Simulation summary

HSE06 hybrid DFT predicts that hexagonal In2C3N6 (space group P63/mcm) has a computed direct gap Eg^dir of 1.78 eV.

HSE06 hybrid DFT predicts that rhombohedral BeSr3O4 (space group R-3c) has a computed direct gap Eg^dir of 4.84 eV and a computed fundamental gap including spin–orbit effects of 4.82 eV.

r2SCAN meta-GGA gives triclinic MgGeV2O8(1-10) surface (space group P1) a surface energy γ of 0.71 J/m2.

r2SCAN meta-GGA predicts that YCu3P2 (space group P-3m1) has a net magnetization of 0.00 μ_B/atom.

r²SCAN+rVV10 gives hexagonal Zr5Te6 (space group P63/mmc) an E_form of -1.03 eV atom⁻¹.

r2SCAN meta-GGA predicts that trigonal Pt5Pd (space group P-3m1) has a mean atomic volume of 15.2 Å3/atom.

HSE06 hybrid DFT predicts that trigonal W2BiS4Cl3 (space group P312) has a computed direct gap Eg^dir of 2.09 eV.

r2SCAN meta-GGA predicts that Nb4W2AuHg (space group Pmma) has a net magnetization of 0.00 μ_B/atom.

HSE06 hybrid DFT predicts that monoclinic Co2Ni3BaO10 (space group C2/m) has a net magnetization of 0.00 μ_B/atom.

r²SCAN+rVV10 gives rhombohedral Nb2SnS4 (space group R-3m) a computed band gap of 0.00 eV.

GGA-PBEsol predicts that CsNO3 (space group Pa-3) (remark: with most of the surface rearranged) has a surface area fraction of the dominant form on the equilibrium crystal shape of 100 %, a flatness of the crystal's equilibrium form of 1, an elongation of the equilibrium morphology of 1 and an ECS sphericity of 0.90.

r2SCAN meta-GGA predicts that rhombohedral Ba8Ta16PoO87P16 (space group R3) has a mass density of 5.53 g/cm3, a decomposition energy ΔEd (compound minus competing phases) of 19 meV atom⁻¹ and an E_coh of 6.41 eV atom⁻¹.